{"compound": "GaB3NPAs2", "space_group": "Cm", "method": "DFT (LDA)", "remark": "doubtful: it includes the strain energy of another functional's geometry", "formation energy [eV per atom]": -0.10}
{"compound": "Ti4Te3SeH4I4", "space_group": "R3m", "method": "rVV10", "electron effective mass [electron masses]": 0.96}
{"compound": "CdMgSeTe", "space_group": "P3m1", "method": "DFT-PBEsol", "lattice constant a [Å]": 4.423, "lattice constant c [Å]": 7.205, "density [g/cm³]": 4.670, "mean distance to the nearest neighbour [Å]": 2.641}
{"compound": "Sn6SSe4Te", "space_group": "Cm", "system": "at 4.5 GPa", "method": "PET-OMat-S (machine-learned potential)", "volume [Å³ per atom]": 25.9}
{"compound": "Ta7V", "space_group": "Pmmm", "system": "+0.8% biaxial strain in the (100) plane", "method": "PET-OMat-S (machine-learned potential)", "volume [Å³ per atom]": 17.8}
{"compound": "NiMnFe2", "space_group": "Fm-3m", "method": "DFT-r2SCAN", "formation energy [eV per atom]": 0.11}
{"compound": "NbSrAsO2", "space_group": "P4/mmm", "method": "DFT-r2SCAN", "density [g/cm³]": 5.495, "mean distance to the nearest neighbour [Å]": 2.326, "lattice constant a [Å]": 4.097, "lattice constant c [Å]": 5.175, "mean distance from the As site to its 2 nearest neighbours [Å]": 2.587}
{"compound": "ZnMnBa2O2SeS", "space_group": "P3m1", "method": "DFT-PBEsol", "remark": "doubtful: a reported test of magnetic order or of stability may not show what is said of it", "magnetic moment [μB per atom]": 0.62}
{"compound": "Nb4W2Si3Ge", "space_group": "Cm", "method": "PET-MAD-S 1.6 (machine-learned potential)", "formation energy [eV per atom]": -0.46}
{"compound": "SnIn7Ba2", "space_group": "P-4m2", "method": "DFT-PBEsol", "volume [Å³ per atom]": 29.4}
{"compound": "ZnWO4", "space_group": "P2/c", "method": "DFT-PBEsol", "theoretical smallest direct gap [eV]": 2.843}
{"compound": "Mn3Co4Fe3", "space_group": "P3m1", "system": "with the lattice vectors of Fe3Co4Pd3", "method": "DFT-HSE06", "theoretical band gap [eV]": 0.00}
{"compound": "Cd3Mg3S4Se2", "space_group": "P3m1", "system": "with the lattice vectors of Mg3Zn3S4Se2", "method": "DFT-PBEsol", "mean distance to the nearest neighbour [Å]": 2.407, "mean distance from the Cd site to its 4 nearest neighbours [Å]": 2.455}
{"compound": "FeTiAs", "space_group": "P-62m", "method": "PBEsol+DMFT", "largest lasting moment of a d shell in the paramagnet [μB]": 0.517, "largest instantaneous moment of a d shell [μB]": 1.796, "mass enhancement of the quasiparticles": 1.526}
{"compound": "NbTaB3", "space_group": "Amm2", "method": "optB88-vdW", "theoretical band gap [eV]": 0.00}
{"compound": "Nb2VNi", "space_group": "Ama2", "system": "+0.8% uniaxial strain along [010]", "method": "r2SCAN+SOC", "density of states within about 0.2 eV of the Fermi level [states/eV per atom]": 1.286}
{"compound": "Al5Ag4Ni", "space_group": "P3m1", "system": "biaxial ε∥ = -3%, (0001) plane", "method": "TPSS", "density of states within about 0.2 eV of the Fermi level [states/eV per atom]": 0.361}
{"compound": "Ga3InP2Sb2", "space_group": "Cmm2", "system": "P1 ordered phase", "method": "DFT-r2SCAN", "lattice constant a [Å]": 8.355, "lattice constant b [Å]": 8.355, "lattice constant c [Å]": 5.894, "density [g/cm³]": 5.081, "mean distance to the nearest neighbour [Å]": 2.497}
{"compound": "LaRu2Zn2C", "space_group": "P4/mmm", "method": "mBEEF", "density of states within about 0.2 eV of the Fermi level [states/eV per atom]": 0.454}
{"compound": "W3MoCu2Al10", "space_group": "P4/mmm", "method": "DFT-PBEsol", "volume [Å³ per atom]": 14.4}
{"compound": "Hg2MgSTe2", "space_group": "Cm", "system": "under 1 GPa", "method": "RS-DDH", "theoretical smallest direct gap [eV]": 0.827}
{"compound": "Cd2TlCsSb2", "space_group": "P-3m1", "method": "DFT-PBEsol", "volume [Å³ per atom]": 32.7}
{"compound": "Al6CuRu2", "space_group": "Immm", "system": "with the lattice vectors of Ag2CuAl6", "method": "MS0", "theoretical band gap [eV]": 0.00}
{"compound": "Al5Cu2NiCo2", "space_group": "Cm", "method": "DFT-HSE06", "density of states within about 0.2 eV of the Fermi level [states/eV per atom]": 0.371}
{"compound": "Co3Ni3Ge2Si4", "space_group": "Pm", "method": "PET-OMAD-S (machine-learned potential)", "volume [Å³ per atom]": 11.6}
{"compound": "AmOI", "system": "sheet", "method": "DFT-PBEsol", "remark": "doubtful", "work function [eV]": 5.25}
{"compound": "CdCu7", "space_group": "Fm-3m", "method": "GFN1-xTB (tight binding)", "lowest optical phonon at the zone centre (negative if imaginary) [cm⁻¹]": 49.31}
{"compound": "CoFe4Mn3", "space_group": "P2/m", "system": "under 10 GPa", "method": "MEAM (force field)", "volume [Å³ per atom]": 11.2}
{"compound": "BiAs7S12", "space_group": "Pm", "system": "biaxial ε∥ = +1.6%, (010) plane", "method": "r2SCAN+D3(BJ)", "longest distance from As to its first shell of neighbours [Å]": 2.666, "strain normal to the (010) plane [%]": -0.478}
{"compound": "Pb6SiSe8", "space_group": "F-43m", "method": "DFT-HSE06", "theoretical smallest direct gap [eV]": 2.462}
{"compound": "TaLi7O6", "space_group": "R3", "method": "SCAN", "theoretical smallest direct gap [eV]": 5.207}
{"compound": "Pt2NiSn", "space_group": "P4/mmm", "method": "PBEsol+DMFT", "largest lasting moment of a d shell in the paramagnet [μB]": 0.151, "largest instantaneous moment of a d shell [μB]": 0.996, "mass enhancement of the quasiparticles": 1.481}